DFT results

| Formula | Space group | Method | Result |
|---|---|---|---|
| Ca2La3Rh2 | C2/m | r2SCAN meta-GGA | elastic tensor component C11 45.0 GPa; elastic tensor component C12 26.7 GPa; elastic tensor component C13 17.7 GPa; elastic tensor component C22 74.6 GPa; elastic tensor component C23 29.0 GPa; elastic tensor component C33 46.4 GPa |
| MnSrTeO6 | No. 149 | r2SCAN+U | elastic tensor component C11 242 GPa; elastic tensor component C12 103 GPa; elastic tensor component C13 58.6 GPa; elastic tensor component C33 126 GPa; elastic tensor component C44 44.8 GPa; elastic tensor component C15 -18.0 GPa |
| In4Ag3Ba | No. 123 | r2SCAN meta-GGA | elastic tensor component C11 79.7 GPa; elastic tensor component C12 24.1 GPa; elastic tensor component C13 47.7 GPa; elastic tensor component C33 71.8 GPa; elastic tensor component C44 20.3 GPa; elastic tensor component C66 14.9 GPa |
| yttrium oxyorthogermanate (Y2GeO5) | No. 14 | r2SCAN meta-GGA | elastic tensor component C46 -1.9 GPa |
| rhombohedral nickel subselenide | No. 155 | r2SCAN meta-GGA | elastic tensor component C11 199 GPa; elastic tensor component C12 101 GPa; elastic tensor component C13 65.6 GPa; elastic tensor component C33 197 GPa; elastic tensor component C44 51.7 GPa; elastic tensor component C14 3.8 GPa |
| RhRu5Y6 | No. 71 | r2SCAN meta-GGA | elastic tensor component C11 182 GPa; elastic tensor component C12 70.8 GPa; elastic tensor component C13 103 GPa; elastic tensor component C22 216 GPa; elastic tensor component C23 70.0 GPa; elastic tensor component C33 184 GPa |
| SnH6C2OSF2 | No. 2 | r2SCAN+rVV10 | elastic tensor component C44 7.1 GPa; elastic tensor component C55 11.0 GPa; elastic tensor component C66 7.5 GPa; elastic tensor component C14 -0.9 GPa; elastic tensor component C15 -1.2 GPa; elastic tensor component C16 -0.4 GPa |
| Ba4MgIn3 | P4/mmm | r2SCAN meta-GGA | elastic tensor component C11 46.3 GPa; elastic tensor component C12 2.8 GPa; elastic tensor component C13 16.0 GPa; elastic tensor component C33 30.6 GPa; elastic tensor component C44 21.8 GPa; elastic tensor component C66 8.0 GPa |
| C14H8CuF4N4O4 | P-1 | r2SCAN+rVV10 | elastic tensor component C11 46.8 GPa; elastic tensor component C12 28.6 GPa; elastic tensor component C13 2.9 GPa; elastic tensor component C22 26.9 GPa; elastic tensor component C23 8.0 GPa; elastic tensor component C33 37.3 GPa |
| SiSb | No. 12 | r2SCAN+rVV10 | elastic tensor component C11 33.4 GPa; elastic tensor component C12 25.8 GPa; elastic tensor component C13 13.0 GPa; elastic tensor component C22 112 GPa; elastic tensor component C23 11.6 GPa; elastic tensor component C33 85.8 GPa |
| Zn2IrCa2 | No. 12 | r2SCAN meta-GGA | elastic tensor component C46 1.8 GPa |
| Sr2CaS3 | P-3m1 | r2SCAN+rVV10 | elastic tensor component C11 104 GPa; elastic tensor component C12 29.1 GPa; elastic tensor component C13 37.2 GPa; elastic tensor component C33 97.6 GPa; elastic tensor component C44 47.0 GPa; elastic tensor component C14 11.7 GPa |
| VNi2S3 | No. 11 | r2SCAN+rVV10 | elastic tensor component C11 49.3 GPa; elastic tensor component C12 24.2 GPa; elastic tensor component C13 34.5 GPa; elastic tensor component C22 125 GPa; elastic tensor component C23 36.5 GPa; elastic tensor component C33 109 GPa |
| TiCu4Au | F-43m | r2SCAN meta-GGA | elastic tensor component C11 257 GPa; elastic tensor component C12 125 GPa; elastic tensor component C44 80.4 GPa |
| SrBaF4 | No. 141 | r2SCAN meta-GGA | elastic tensor component C11 109 GPa; elastic tensor component C12 48.1 GPa; elastic tensor component C13 45.6 GPa; elastic tensor component C33 105 GPa; elastic tensor component C44 28.7 GPa; elastic tensor component C66 28.5 GPa |
| Al2MnSe3S | No. 1 | r2SCAN meta-GGA | elastic tensor component C24 2.4 GPa; elastic tensor component C25 0.2 GPa; elastic tensor component C26 -0.2 GPa; elastic tensor component C34 2.5 GPa; elastic tensor component C35 -2.5 GPa; elastic tensor component C36 0.5 GPa |